First-principles data

decomposition SiFCH3* → SiCH3* + F* over Si-terminated PtSi(011), indexed with b < a < c by rev-vdW-DF2 (remark: this method missed its lab check) -> activation barrier from the adsorbed reactant 0.42 eV
Ru(10-11): BH2OC(CH3)(CHC(CH3)(O))* -> BHOC(CH3)(CHC(CH3)(O))* + H* by rev-vdW-DF2 (remark: this method missed its lab check; further bonds break past the saddle; the top lies below the separated reactants or products) -> activation barrier from the adsorbed reactant -0.04 eV, energy of the transition state relative to the gas-phase reactant -2.95 eV
dissociation step cyclo[CH(SiH)CHCHCHCH]_ads → Cp_ads + SiH_ads on a δ-Ni2Si(100) slab terminated by Ni (bulk cell axes b < a < c) by r2SCAN+rVV10//rev-vdW-DF2 (remark: the same calculation in rev-vdW-DF2 missed its lab check) -> activation barrier from the adsorbed reactant 0.66 eV
the reaction HCOOH* → HCOO* + H* on Mo(110) precovered with 5.3 Br per nm², 1.12 nm² cell by optB88-vdW//rev-vdW-DF2 (remark: the same calculation in rev-vdW-DF2 missed its lab check on clean surfaces' barriers; the layer rearranges into a higher form than its reference, and a lower one may exist) -> activation barrier from the adsorbed reactant 0.46 eV, reverse activation barrier from the separately adsorbed products 1.58 eV, energy of the transition state less that on the clean surface, both relative to the gas 0.46 eV